Simulation summary

When the RuAl(110) slab with one Zr atom substituted at the Al site 4.2 Å below its Al/Ru-terminated surface is calculated with rev-vdW-DF2, the Zr z-coordinate relative to the top atoms of the clean slab (positive towards vacuum) is -4.19 angstrom, the distance of Zr from the ideal lattice position is 0.02 angstrom, the Zr–Ru nearest-neighbour distance is 2.66 angstrom, the Zr–Al nearest-neighbour distance is 3.00 angstrom, the Bader charge on Zr is 1.43 e and the Δr_max (host atoms) is 0.12 angstrom.

We ran rev-vdW-DF2 on Si-terminated MnP-type RhSi(011) with one Si atom replaced by Zr at a depth of 4.2 Å (shortest axis b, longest axis c) (remark: a whole plane shifted sideways, so it may depend on the slab's size) and found that its Zr z-coordinate relative to the top atoms of the clean slab (positive towards vacuum) is -4.24 angstrom, its distance of Zr from the ideal lattice position is 0.64 angstrom, its Zr–Rh nearest-neighbour distance is 2.50 angstrom, its Zr–Si nearest-neighbour distance is 2.88 angstrom, its Bader charge on Zr is 1.57 e and its Δr_max (host atoms) is 0.71 angstrom.

We ran rev-vdW-DF2 on a substitutional Zr impurity at a lattice site 3.0 Å beneath the (100) surface of Mo and found that its Zr z-coordinate relative to the top atoms of the clean slab (positive towards vacuum) is -3.00 angstrom, its distance of Zr from the ideal lattice position is 0.03 angstrom, its Zr–Mo nearest-neighbour distance is 2.77 angstrom, its Bader charge on Zr is 1.08 e and its Δr_max (host atoms) is 0.07 angstrom.

When Zr substituting for one Al atom at a depth of 4.0 Å in Al-terminated Al3Ti(110) is calculated with rev-vdW-DF2, the Zr z-coordinate relative to the top atoms of the clean slab (positive towards vacuum) is -3.91 angstrom, the distance of Zr from the ideal lattice position is 0.05 angstrom, the Zr–Ti nearest-neighbour distance is 2.80 angstrom, the Zr–Al nearest-neighbour distance is 2.89 angstrom, the Bader charge on Zr is 0.43 e and the Δr_max (host atoms) is 0.24 angstrom.